Calculated properties

Q: What does DFT (PBEsol) give for a neutral missing Mg atom (next to 8 Mg and 4 Sc) in Mg₅Sc₄ (I4/mmm, no. 139) (27-atom cell) (remark: doubtful: the average over energy may be far from the value at the Fermi level itself, and can even change the other way)?
A: The density of states N(E) averaged over approximately E_F ± 0.4 eV is 1.004 states/eV per atom.

Q: What does r2SCAN meta-GGA give for Cu₈Ti₃ (C2/m, no. 12)?
A: The mean atomic volume is 12.8 Å³/atom.

Q: What does r²SCAN+D3(BJ) give for a 2D form of BiTe₂ (C2/m, no. 12) (2 layers)?
A: The theoretical band gap is 0.83 eV.

Q: What does PBEsol+D3(BJ) give for neutral F at an interstitial site in LiBaP (P6₃/mmc, no. 194) (24-atom cell, from the pure elements) (remark: doubtful: it includes the strain energy of another functional's geometry)?
A: The defect formation enthalpy ΔH_f is -3.78 eV.

Task: estimate the HSE06 hybrid DFT result for N substituting for O (site 4 of 4) in monazite-type CaSeO4 (P21/c) (1 in 16).
Answer: lattice parameter a 6.785 Å, b-axis length 7.166 Å, unit cell dimension c 8.368 Å, average distance from the dopant site to its nearest neighbor 1.740 Å and change in average atomic volume 1.076 %

Task: estimate the PBEsol+D3(BJ) result for Ga substituting for In in Au5In (P4/mmm) (1 in 4).
Answer: density of states N(E) averaged over approximately E_F ± 0.4 eV 0.322 states/eV per atom

Q: What does DD-RSH-CAM give for In₄SeS₃ (P1, no. 1)?
A: The theoretical band gap is 1.93 eV.

Task: estimate the r2SCAN meta-GGA result for Pb substituting for Cu in Cu2GeS3 (Imm2) (1 in 10).
Answer: ΔE_sub 1.24 eV